Ba2ScBiO6 (R-3), +2% biaxial strain in the (0001) plane, other dimensions held
functional: SevenNet-0 (machine-learned potential)
frequency of the lowest Γ-point optical mode (negative values denote imaginary frequencies): 38.61 cm⁻¹

rock salt InSe, uniaxial strain ∥ [001]: +3%
functional: PET-OMAD-S (machine-learned potential)
frequency of the lowest Γ-point optical mode (negative values denote imaginary frequencies): 57.35 cm⁻¹